{"formula": "monoclinic HfO2", "sg": "P21/c", "case": "Lu on Hf's site next to S on O's site", "xc": "HSE", "remark": "Lu_Hf–S_O(+7) may not be converged; S_O(+8) may not be converged; a level of Lu_Hf–S_O may be missing", "complex binding energy (isolated defects minus complex) for Lu_Hf^-1 + S_O^+8 → (Lu_Hf–S_O)^+7 [eV]": 1.90}
{"formula": "C14 Mn2Nb", "case": "(10-11) surface, outermost layer Nb, subsurface 2 Mn", "xc": "r²SCAN", "WF [eV]": 4.03}